Simulation summary

According to DFT (r2SCAN), ordered TiTe0.75Se0.25 [C2] has a ΔE_f of -0.82 eV per atom. According to PET-MAD-S 1.6 (machine-learned potential), Hg2SSeTeZn [P2_1] has a ΔE_f of -0.41 eV per atom.